{"compound": "Ga2 S1 Se1", "space_group": "P3m1, #156", "system": "P3m1 order with 0% unlike pairs", "method": "MACE-MPA-0+D3(BJ) (machine-learned potential)", "average volume per atom [Å^3/atom]": 23.4}
{"compound": "C3 Ge2 Si1", "space_group": "P3m1, #156", "method": "MACE-MPA-0 (machine-learned potential)", "average volume per atom [Å^3/atom]": 11.8}
{"compound": "Hg1 Se4 Te1 Zn4", "space_group": "Imm2, #44", "system": "+2.4% biaxial strain in the (001) plane", "method": "PBE", "average volume per atom [Å^3/atom]": 26.6}
{"compound": "Si2GeO6", "space_group": "C222", "system": "+1.2% biaxial strain in the (100) plane", "method": "PBEsol", "average volume per atom [Å^3/atom]": 15.0}